How well do first-principles methods describe Th7Ru3 (P63mc)?

### Formation energy
| source | value | notes |
|---|---|---|
| lab | -505.4 kJ/mol, or -0.5238 eV/atom | formation enthalpy, hexagonal, 298 K |
| DFT-r2SCAN | -0.42 eV/atom | calculated |
| DFT (LDA) | -0.36 eV/atom | calculated |